Zn2SnO4 (P4122), interstitial Au by r2SCAN with HSE06 band edges (remark: a lower state may be missing; a further charge may be stable) -> lowest charge state that is stable 1 e